At the r2SCAN+SOC level, galena (PbS) (space group Fm-3m) (started as Pmmn) shows an energy relative to the rock-salt phase of -0.75 meV atom⁻¹.